Simulation summary

DSH gives B1 Se1 (No. 166) a theoretical direct gap E_g,dir of 4.227 eV. DFT-LDA gives Al2 Ga1 Zr1 (No. 139) (at 10 GPa) a frequency of the lowest Γ-point optical mode (negative values denote imaginary frequencies) of 78.16 cm⁻¹.